Simulation summary

According to GGA-PBEsol, FeAu5 (Cmmm) (remark: not the ground state) has a density of states within about 0.2 eV of the Fermi energy of 0.860 states/eV per atom, a degree of spin polarisation around E$_{F}$ of -68.21 % and a max. atomic spin moment m$_{s}$ of 3.068 Bohr magnetons.
According to HSE03, Ti3Mo5 (P4/mmm) (+2.4% biaxial strain in the (110) plane) has a density of states within about 0.2 eV of the Fermi energy of 0.927 states/eV per atom and an avg. in-plane stress (+ = tension) of 4.875 GPa.
According to DFT-LDA, TaZr$_{2}$C (Cmmm) has a density of states within about 0.2 eV of the Fermi energy of 0.579 states/eV per atom and a mean carrier speed at the Fermi energy of 3.646 10⁵ m/s.
At the DFT-LDA level, HgMnTe$_{2}$ (P3m1) (remark: not the ground state) shows a density of states within about 0.2 eV of the Fermi energy of 0.402 states/eV per atom, a mean carrier speed at the Fermi energy of 2.476 10⁵ m/s, a degree of spin polarisation around E$_{F}$ of -44.53 % and a max. atomic spin moment m$_{s}$ of 3.917 Bohr magnetons.
According to r²SCAN, Rh$_{3}$AgCu$_{2}$Al$_{2}$ (Pmmm) (under uniaxial strain of +1.6% in the [010] direction, other dimensions fixed) has a density of states within about 0.2 eV of the Fermi energy of 0.358 states/eV per atom, a ΔE vs. the undeformed cell of 3.211 meV/atom and a σ (uniaxial, tension positive) of 4.711 GPa.
At the GGA-PBEsol level, YLuBi$_{2}$ (P4/mmm) (lattice fixed to that of YUBi$_{2}$) shows a density of states within about 0.2 eV of the Fermi energy of 0.141 states/eV per atom and a mean carrier speed at the Fermi energy of 5.983 10⁵ m/s.
At the DFT-LDA level, W$_{4}$Ir$_{2}$PtAg (Pmm2) (biaxial ε$_{∥}$ = +1%, (001) plane) shows a density of states within about 0.2 eV of the Fermi energy of 0.546 states/eV per atom.
According to AM05, Au2CuSb (P4/mmm) has a density of states within about 0.2 eV of the Fermi energy of 0.299 states/eV per atom and a mean carrier speed at the Fermi energy of 8.251 10⁵ m/s.
At the vdW-DF-cx level, HfNb4 (C2/m) (on the lattice of TiNb4) shows a density of states within about 0.2 eV of the Fermi energy of 1.347 states/eV per atom.
According to r2SCAN-L, ReFeAl (I4mm) has a density of states within about 0.2 eV of the Fermi energy of 0.899 states/eV per atom and a mean carrier speed at the Fermi energy of 1.711 10⁵ m/s.
At the r²SCAN level, Ta$_{2}$Nb$_{5}$ (I4/mmm) (biaxial ε$_{∥}$ = +1%, (001) plane) shows a density of states within about 0.2 eV of the Fermi energy of 1.395 states/eV per atom, a ΔE vs. the undeformed cell of 2.674 meV/atom and an avg. in-plane stress (+ = tension) of 2.518 GPa.
According to OFR2, ZnSe$_{2}$ (Fm-3m) has a density of states within about 0.2 eV of the Fermi energy of 0.576 states/eV per atom and a mean carrier speed at the Fermi energy of 8.924 10⁵ m/s.
At the WC level, CdSnGe$_{2}$P$_{3}$As (P1) shows a density of states within about 0.2 eV of the Fermi energy of 0.126 states/eV per atom.
At the MS2 level, B2 PdIn shows a density of states within about 0.2 eV of the Fermi energy of 0.325 states/eV per atom and a mean carrier speed at the Fermi energy of 10.66 10⁵ m/s.
According to optB88-vdW, 1T-NbTe2 (P-3m1) (-2.4% uniaxial strain along [11-20], other dimensions held) has a density of states within about 0.2 eV of the Fermi energy of 0.693 states/eV per atom, a mean carrier speed at the Fermi energy of 4.146 10⁵ m/s, a ΔE vs. the undeformed cell of 5.143 meV/atom and a σ (uniaxial, tension positive) of -2.474 GPa.
According to GGA-PBEsol, Ni$_{3}$Sn (Pmmn) has a density of states within about 0.2 eV of the Fermi energy of 0.634 states/eV per atom.
According to GGA-PBEsol, Hf$_{5}$Fe (C2/m) (uniaxially strained by +1% along [001]) has a density of states within about 0.2 eV of the Fermi energy of 1.070 states/eV per atom, a ΔE vs. the undeformed cell of 0.583 meV/atom and a σ (uniaxial, tension positive) of 1.044 GPa.
At the AM05 level, Nb$_{7}$Pb (I4/mmm) shows a density of states within about 0.2 eV of the Fermi energy of 1.163 states/eV per atom.
At the rev-vdW-DF2 level, Nb2ReSe4Te2 (P3m1) shows a density of states within about 0.2 eV of the Fermi energy of 0.933 states/eV per atom.
At the r²SCAN level, Ti$_{2}$Mn$_{2}$Ir$_{2}$AlGe (P-4m2) shows a density of states within about 0.2 eV of the Fermi energy of 0.524 states/eV per atom, a degree of spin polarisation around E$_{F}$ of -87.43 %, an elastic stiffness constant C$_{44}$ of 124.8 GPa and a max. atomic spin moment m$_{s}$ of 0.673 Bohr magnetons.
At the AM05 level, Y$_{3}$Sc$_{3}$RhPbSi (P-6) ((0001) biaxial strain, ε$_{∥}$ = -3.6%, ε$_{⊥}$ = 0) (remark: doubtful: the average over energy may be far from the value at the Fermi level itself, and can even change the other way) shows a density of states within about 0.2 eV of the Fermi energy of 1.031 states/eV per atom.
At the r²SCAN level, CrFe$_{2}$Pt (I-4m2) (remark: doubtful) shows a density of states within about 0.2 eV of the Fermi energy of 0.792 states/eV per atom, a mean carrier speed at the Fermi energy of 2.886 10⁵ m/s, a degree of spin polarisation around E$_{F}$ of -56.13 %, a max. atomic spin moment m$_{s}$ of 3.118 Bohr magnetons and a μ$_{orb}$ of the most magnetic element of 0.061 Bohr magnetons.
According to r2SCAN+rVV10, TiO (P-62m) ((0001) biaxial strain, ε$_{∥}$ = +1.5%, ε$_{⊥}$ = 0) has a density of states within about 0.2 eV of the Fermi energy of 0.119 states/eV per atom.
According to DFT-LDA, Cr2NbTe6 (P-31m) (remark: not the ground state) has a density of states within about 0.2 eV of the Fermi energy of 0.611 states/eV per atom, a degree of spin polarisation around E$_{F}$ of 8.32 % and a max. atomic spin moment m$_{s}$ of 2.128 Bohr magnetons.